Computed values

Calculations on Cs2Zr(BO3)2 (space group R-3m) with Boltzmann equation in r2SCAN yield an off-diagonal fraction κOD/κL at 300 K (BTE, r2SCAN) of 12.00 %, a r2SCAN+rVV10 anisotropy ratio (max/min) of the lattice thermal conductivity at 300 K of 3.01, a smallest eigenvalue of the κL tensor at 300 K (r2SCAN-BTE) of 1.03 W/m-K, a mean fractional phonon linewidth ⟨Γ/ω⟩ at T = 300 K from vdW-corrected r²SCAN of 3.1 % and a directionally averaged lattice thermal conductivity κL at 300 K from the r2SCAN phonon BTE of 2.40 W/m-K.
Calculations on half-Heusler RuTaSb with Boltzmann equation in r2SCAN yield an off-diagonal fraction κOD/κL at 300 K (BTE, r2SCAN) of 0.28 %, a κL anisotropy (max/min) at 300 K from the r²SCAN phonon BTE of 1.00, a smallest eigenvalue of the κL tensor at 300 K (r2SCAN-BTE) of 22.43 W/m-K, a mean relative phonon linewidth at 300 K (BTE, r2SCAN) of 0.49 % and a mean phonon thermal conductivity at 300 K calculated with the r2SCAN functional of 22.4 W/m-K.
With Boltzmann equation in r2SCAN, we obtain for Sr2PrSbO6 (space group P21/c) an off-diagonal fraction κOD/κL at 300 K (BTE, r2SCAN) of 16.81 %, a κL anisotropy (max/min) at 300 K from the r²SCAN phonon BTE of 1.21, a smallest eigenvalue of the κL tensor at 300 K (r2SCAN-BTE) of 2.29 W/m-K, a mean relative phonon linewidth at 300 K (BTE, r2SCAN) of 3.19 % and a mean phonon thermal conductivity at 300 K calculated with the r2SCAN functional of 2.48 W/m-K.
Calculations on GaY2P (space group Cmcm, orthorhombic) with Boltzmann equation in r2SCAN yield an off-diagonal fraction κOD/κL at 300 K (BTE, r2SCAN) of 1.31 % and a mean fractional phonon linewidth ⟨Γ/ω⟩ at T = 300 K from r²SCAN of 0.7 %.
With Boltzmann equation in r2SCAN+rVV10, we obtain for WLuN2 (space group Pnma, orthorhombic) an off-diagonal fraction κOD/κL at 300 K (BTE, r2SCAN) of 0.60 % and a mean relative phonon linewidth at 300 K (BTE, r2SCAN) of 0.54 %.
With Boltzmann equation in r2SCAN, we obtain for Ni3Ta2Se8 (space group Pbam, orthorhombic) an off-diagonal fraction κOD/κL at 300 K (BTE, r2SCAN) of 0.96 %, a κL anisotropy (max/min) at 300 K from the r²SCAN phonon BTE of 8.18, a smallest eigenvalue of the κL tensor at 300 K (r2SCAN-BTE) of 2.33 W/m-K, a mean relative phonon linewidth at 300 K (BTE, r2SCAN) of 0.82 % and a directionally averaged lattice thermal conductivity κL at 300 K from the r2SCAN phonon BTE of 8.38 W/m-K.
With Boltzmann equation in r2SCAN, we obtain for BaBS3 (space group P1, triclinic) an off-diagonal fraction κOD/κL at 300 K (BTE, r2SCAN) of 26.00 %, a κL anisotropy (max/min) at 300 K from the r²SCAN phonon BTE of 1.65, a smallest eigenvalue of the κL tensor at 300 K (r2SCAN-BTE) of 0.44 W/m-K, a mean relative phonon linewidth at 300 K (BTE, r2SCAN) of 5.00 % and a mean phonon thermal conductivity at 300 K calculated with the r2SCAN functional of 0.59 W/m-K.
With Boltzmann equation in r2SCAN, we obtain for stannite-type GaZn2CuSe4 an off-diagonal fraction κOD/κL at 300 K (BTE, r2SCAN) of 2.00 %, a κL anisotropy (max/min) at 300 K from the r²SCAN phonon BTE of 1.09, a smallest eigenvalue of the κL tensor at 300 K (r2SCAN-BTE) of 9.21 W/m-K, a mean relative phonon linewidth at 300 K (BTE, r2SCAN) of 1.40 % and a mean phonon thermal conductivity at 300 K calculated with the r2SCAN functional of 9.47 W/m-K.
Calculations on PdLa2BaO5 (space group P4/mbm, tetragonal) with Boltzmann equation in r2SCAN yield an off-diagonal fraction κOD/κL at 300 K (BTE, r2SCAN) of 16.96 %, a κL anisotropy (max/min) at 300 K from the r²SCAN phonon BTE of 1.00, a smallest eigenvalue of the κL tensor at 300 K (r2SCAN-BTE) of 2.59 W/m-K, a mean relative phonon linewidth at 300 K (BTE, r2SCAN) of 2.93 % and a mean phonon thermal conductivity at 300 K calculated with the r2SCAN functional of 2.59 W/m-K.
Calculations on ordered CuGaSe0.5S1.5 (space group C2, monoclinic) with Boltzmann equation in r2SCAN yield an off-diagonal fraction κOD/κL at 300 K (BTE, r2SCAN) of 1.00 %, a κL anisotropy (max/min) at 300 K from the r²SCAN phonon BTE of 1.16, a smallest eigenvalue of the κL tensor at 300 K (r2SCAN-BTE) of 8.37 W/m-K, a mean relative phonon linewidth at 300 K (BTE, r2SCAN) of 2.50 % and a mean phonon thermal conductivity at 300 K calculated with the r2SCAN functional of 9.08 W/m-K.
Calculations on BaAl4O7 (space group Pnma) with Boltzmann equation in r2SCAN yield an off-diagonal fraction κOD/κL at 300 K (BTE, r2SCAN) of 32.04 % and a mean relative phonon linewidth at 300 K (BTE, r2SCAN) of 3.24 %.
Calculations on Ga4GeSb2Se (space group I-42m, tetragonal) with Boltzmann equation in r2SCAN+rVV10 yield an off-diagonal fraction κOD/κL at 300 K (BTE, r2SCAN) of 1.15 %, a κL anisotropy (max/min) at 300 K from the r²SCAN phonon BTE of 1.09, a smallest eigenvalue of the κL tensor at 300 K (r2SCAN-BTE) of 9.32 W/m-K, a mean relative phonon linewidth at 300 K (BTE, r2SCAN) of 0.86 % and an average lattice thermal conductivity at 300 K (r2SCAN+rVV10) of 9.91 W/m-K.
With Boltzmann equation in r2SCAN+rVV10, we obtain for CdBaAsF (space group P4/nmm, tetragonal) an off-diagonal fraction κOD/κL at 300 K (BTE, r2SCAN) of 2.78 %, a κL anisotropy (max/min) at 300 K from the r²SCAN phonon BTE of 1.60, a smallest eigenvalue of the κL tensor at 300 K (r2SCAN-BTE) of 2.56 W/m-K, a mean relative phonon linewidth at 300 K (BTE, r2SCAN) of 2.32 % and an average lattice thermal conductivity at 300 K (r2SCAN+rVV10) of 3.6 W/m-K.
Calculations on manganochromite (manganese(II) chromite) with Boltzmann equation in r2SCAN yield an off-diagonal fraction κOD/κL at 300 K (BTE, r2SCAN) of 2.00 % and a mean fractional phonon linewidth ⟨Γ/ω⟩ at T = 300 K from r²SCAN of 0.6 %.
With Boltzmann equation in r2SCAN+rVV10, we obtain for AuRbSe (space group Cmcm, orthorhombic) an off-diagonal fraction κOD/κL at 300 K (BTE, r2SCAN) of 9.79 %, a κL anisotropy (max/min) at 300 K from the r²SCAN phonon BTE of 3.29, a smallest eigenvalue of the κL tensor at 300 K (r2SCAN-BTE) of 0.46 W/m-K, a mean relative phonon linewidth at 300 K (BTE, r2SCAN) of 5.47 % and an average lattice thermal conductivity at 300 K (r2SCAN+rVV10) of 0.90 W/m-K.
Calculations on GaLa2N3 (space group C2/c, monoclinic) with Boltzmann equation in r2SCAN yield an off-diagonal fraction κOD/κL at 300 K (BTE, r2SCAN) of 16.03 %, a κL anisotropy (max/min) at 300 K from the r²SCAN phonon BTE of 1.06, a smallest eigenvalue of the κL tensor at 300 K (r2SCAN-BTE) of 2.65 W/m-K, a mean fractional phonon linewidth ⟨Γ/ω⟩ at T = 300 K from r²SCAN of 2.8 % and a directionally averaged lattice thermal conductivity κL at 300 K from the r2SCAN phonon BTE of 2.73 W/m-K.
With Boltzmann equation in r2SCAN+rVV10, we obtain for AlNaTe2 (space group I4/mcm, tetragonal) an off-diagonal fraction κOD/κL at 300 K (BTE, r2SCAN) of 13.94 %, a κL anisotropy (max/min) at 300 K from the r²SCAN phonon BTE of 3.70, a smallest eigenvalue of the κL tensor at 300 K (r2SCAN-BTE) of 0.53 W/m-K, a mean relative phonon linewidth at 300 K (BTE, r2SCAN) of 6.82 %, a directionally averaged lattice thermal conductivity κL at 300 K from the r2SCAN phonon BTE of 1.01 W/m-K and an orientationally averaged lattice contribution to the thermal conductivity for a crystallite size of 20 nm at 300 K (vdW-corrected r2SCAN) of 0.743 W/m-K.
Calculations on tetragonal lanthanum orthovanadate with Boltzmann equation in r2SCAN yield an off-diagonal fraction κOD/κL at 300 K (BTE, r2SCAN) of 3.58 %, a κL anisotropy (max/min) at 300 K from the r²SCAN phonon BTE of 1.40, a smallest eigenvalue of the κL tensor at 300 K (r2SCAN-BTE) of 7.13 W/m-K, a mean fractional phonon linewidth ⟨Γ/ω⟩ at T = 300 K from r²SCAN of 1.8 % and a directionally averaged lattice thermal conductivity κL at 300 K from the r2SCAN phonon BTE of 8.07 W/m-K.
Calculations on Zn3TeS2 (space group Cc, monoclinic) with Boltzmann equation in r2SCAN yield an off-diagonal fraction κOD/κL at 300 K (BTE, r2SCAN) of 1.07 %, a κL anisotropy (max/min) at 300 K from the r²SCAN phonon BTE of 1.18, a smallest eigenvalue of the κL tensor at 300 K (r2SCAN-BTE) of 12.56 W/m-K, a mean relative phonon linewidth at 300 K (BTE, r2SCAN) of 1.69 % and a mean phonon thermal conductivity at 300 K calculated with the r2SCAN functional of 13.6 W/m-K.
Calculations on T2-MgAl2C2 (space group P-3m1) with Boltzmann equation in r2SCAN yield an off-diagonal fraction κOD/κL at 300 K (BTE, r2SCAN) of 2.13 %, a κL anisotropy (max/min) at 300 K from the r²SCAN phonon BTE of 1.53, a smallest eigenvalue of the κL tensor at 300 K (r2SCAN-BTE) of 14.36 W/m-K, a mean relative phonon linewidth at 300 K (BTE, r2SCAN) of 1.46 %, a directionally averaged lattice thermal conductivity κL at 300 K from the r2SCAN phonon BTE of 19.42 W/m-K and a direction-averaged κL (r2SCAN, 300 K, 20 nm grains) of 8.56 W/m-K.
With Boltzmann equation in r2SCAN+rVV10, we obtain for CdIn4Sb4Se (space group R3m) an off-diagonal fraction κOD/κL at 300 K (BTE, r2SCAN) of 2.00 % and a mean relative phonon linewidth at 300 K (BTE, r2SCAN) of 1.70 %.
With Boltzmann equation in r2SCAN, we obtain for NdAsO4 (space group I41/a) an off-diagonal fraction κOD/κL at 300 K (BTE, r2SCAN) of 2.70 %, a κL anisotropy (max/min) at 300 K from the r²SCAN phonon BTE of 1.38, a smallest eigenvalue of the κL tensor at 300 K (r2SCAN-BTE) of 6.83 W/m-K, a mean relative phonon linewidth at 300 K (BTE, r2SCAN) of 1.16 % and a mean phonon thermal conductivity at 300 K calculated with the r2SCAN functional of 8.55 W/m-K.
Calculations on GaEr3S6 (space group Cmc2_1, orthorhombic) with Boltzmann equation in r2SCAN+rVV10 yield an off-diagonal fraction κOD/κL at 300 K (BTE, r2SCAN) of 5.47 %, a κL anisotropy (max/min) at 300 K from the r²SCAN phonon BTE of 1.42, a smallest eigenvalue of the κL tensor at 300 K (r2SCAN-BTE) of 3.02 W/m-K, a mean relative phonon linewidth at 300 K (BTE, r2SCAN) of 1.47 % and an average lattice thermal conductivity at 300 K (r2SCAN+rVV10) of 3.84 W/m-K.
Calculations on SnCdTl2Te4 (space group I-42m, tetragonal) with Boltzmann equation in r2SCAN+rVV10 yield an off-diagonal fraction κOD/κL at 300 K (BTE, r2SCAN) of 19.27 %, a κL anisotropy (max/min) at 300 K from the r²SCAN phonon BTE of 2.33, a smallest eigenvalue of the κL tensor at 300 K (r2SCAN-BTE) of 0.25 W/m-K, a mean relative phonon linewidth at 300 K (BTE, r2SCAN) of 6.76 % and a directionally averaged lattice thermal conductivity κL at 300 K from the r2SCAN phonon BTE of 0.37 W/m-K.
Calculations on Nd6NpO12 (space group R-3) with Boltzmann equation in r2SCAN yield an off-diagonal fraction κOD/κL at 300 K (BTE, r2SCAN) of 8.00 % and a mean fractional phonon linewidth ⟨Γ/ω⟩ at T = 300 K from r²SCAN of 2.0 %.
With Boltzmann equation in r2SCAN, we obtain for tristrontium diphosphide (space group I-42d, tetragonal) an off-diagonal fraction κOD/κL at 300 K (BTE, r2SCAN) of 26.03 %, a κL anisotropy (max/min) at 300 K from the r²SCAN phonon BTE of 1.04, a smallest eigenvalue of the κL tensor at 300 K (r2SCAN-BTE) of 1.17 W/m-K, a mean relative phonon linewidth at 300 K (BTE, r2SCAN) of 2.91 % and a directionally averaged lattice thermal conductivity κL at 300 K from the r2SCAN phonon BTE of 1.18 W/m-K.
Calculations on Ga4CaO7 (space group C2/c, monoclinic) with Boltzmann equation in r2SCAN yield an off-diagonal fraction κOD/κL at 300 K (BTE, r2SCAN) of 6.76 %, a κL anisotropy (max/min) at 300 K from the r²SCAN phonon BTE of 1.59, a smallest eigenvalue of the κL tensor at 300 K (r2SCAN-BTE) of 6.01 W/m-K, a mean fractional phonon linewidth ⟨Γ/ω⟩ at T = 300 K from r²SCAN of 1.3 % and a mean phonon thermal conductivity at 300 K calculated with the r2SCAN functional of 7.21 W/m-K.
With Boltzmann equation in r2SCAN+rVV10, we obtain for Cd3ZnSe4 (space group P-43m) an off-diagonal fraction κOD/κL at 300 K (BTE, r2SCAN) of 2.62 %, a κL anisotropy (max/min) at 300 K from the r²SCAN phonon BTE of 1.00, a smallest eigenvalue of the κL tensor at 300 K (r2SCAN-BTE) of 4.99 W/m-K, a mean fractional phonon linewidth ⟨Γ/ω⟩ at T = 300 K from vdW-corrected r²SCAN of 2.5 % and a directionally averaged lattice thermal conductivity κL at 300 K from the r2SCAN phonon BTE of 4.99 W/m-K.
Calculations on AlFeO3 (space group R-3, rhombohedral) with Boltzmann equation in r2SCAN yield an off-diagonal fraction κOD/κL at 300 K (BTE, r2SCAN) of 3.30 % and a mean relative phonon linewidth at 300 K (BTE, r2SCAN) of 1.40 %.
With Boltzmann equation in r2SCAN, we obtain for CuPt-ordered In0.5Ga0.5P (space group R3m, rhombohedral) an off-diagonal fraction κOD/κL at 300 K (BTE, r2SCAN) of 0.00 %, a κL,max/κL,min (r2SCAN, 300 K) of 1.08, a lowest directional κL at 300 K (r2SCAN) of 42.45 W/m-K, a mean fractional phonon linewidth ⟨Γ/ω⟩ at T = 300 K from r²SCAN of 0.5 % and a directionally averaged lattice thermal conductivity κL at 300 K from the r2SCAN phonon BTE of 44.64 W/m-K.
Calculations on Sn2Ba3 (space group P4_32_12, tetragonal) with Boltzmann equation in r2SCAN yield an off-diagonal fraction κOD/κL at 300 K (BTE, r2SCAN) of 19.43 %, a κL anisotropy (max/min) at 300 K from the r²SCAN phonon BTE of 1.02, a lowest directional κL at 300 K (r2SCAN) of 0.71 W/m-K, a mean relative phonon linewidth at 300 K (BTE, r2SCAN) of 2.14 % and a directionally averaged lattice thermal conductivity κL at 300 K from the r2SCAN phonon BTE of 0.72 W/m-K.
With Boltzmann equation in r2SCAN, we obtain for B1 strontium monotelluride an off-diagonal fraction κOD/κL at 300 K (BTE, r2SCAN) of 0.00 %, a κL anisotropy (max/min) at 300 K from the r²SCAN phonon BTE of 1.00, a smallest eigenvalue of the κL tensor at 300 K (r2SCAN-BTE) of 9.95 W/m-K, a mean relative phonon linewidth at 300 K (BTE, r2SCAN) of 0.90 % and a mean phonon thermal conductivity at 300 K calculated with the r2SCAN functional of 9.95 W/m-K.